DFT-r2SCAN predicts that Mg3Ir2H3 in P3m1 has a magnetic moment of 0.0 μB per atom.